Q: What does r2SCAN+rVV10 give for the reaction PH3(g) → PH2* + H* (dissociative adsorption; PH2 goes to the Ga atom and H to the Sb atom) at two bonded surface atoms (bare Ga and bare Sb) on clean GaAs (110) facet (1.35 nm² surface cell)?
A: The d(P-Ga) of the new bond, product is 2.32 Å and the d(H-Sb) of the new bond, product is 1.75 Å.